Simulation summary

Task: estimate the r2SCAN meta-GGA result for LuMgAl [P$\bar{6}$2m] (spin polarization neglected).
Answer: energy of formation -0.29 eV per atom

Task: estimate the r2SCAN meta-GGA result for HfIr3Si2 [P-3m1].
Answer: energy of formation -0.80 eV per atom

Task: estimate the GGA-PBEsol result for YMgAl [R$\bar{3}$m].
Answer: energy of formation -0.30 eV per atom

Task: estimate the r2SCANh result for LiCuSe [I4/mmm].
Answer: energy of formation -0.70 eV per atom

Task: estimate the r2SCAN+rVV10 result for Li$_3$AgI$_4$ [Pmn2$_1$].
Answer: energy of formation -1.08 eV per atom

Task: estimate the r2SCAN meta-GGA result for RhB [P63/mmc] (no spin).
Answer: energy of formation -0.21 eV per atom

Task: estimate the r2SCAN meta-GGA result for HfTa$_2$O$_6$F$_2$ [Cmm2].
Answer: energy of formation -3.38 eV per atom

Q: What does r2SCAN+U give for Li2FeO3 [Fddd]?
A: The energy of formation is -1.85 eV per atom.

Q: What does GGA-PBE give for Pd3Pb2S2 [Pmma]?
A: The energy of formation is -0.41 eV per atom.

Q: What does r2SCAN meta-GGA give for Ra$_3$BaO$_4$ [P6$_3$/mmc]?
A: The energy of formation is -2.57 eV per atom.

Task: estimate the r2SCAN+U result for trigonal Fe$_3$B$_7$O$_{13}$I boracite.
Answer: energy of formation -2.34 eV per atom

Task: estimate the r2SCAN meta-GGA result for RbMgI$_2$Br [P4/mbm].
Answer: energy of formation -1.52 eV per atom

Q: What does GGA-PBE give for SrCuP [P6$_3$/mmc]?
A: The energy of formation is -0.84 eV per atom.

Task: estimate the GGA-PBE result for BaZrCl$_6$ [R$\bar{3}$].
Answer: energy of formation -2.14 eV per atom

Task: estimate the GGA-PBE result for MgBeSi$_2$N$_4$ [Pc].
Answer: energy of formation -1.13 eV per atom

Task: estimate the r2SCAN+rVV10 result for Cu2Hg(CN)4 [P1].
Answer: energy of formation 0.49 eV per atom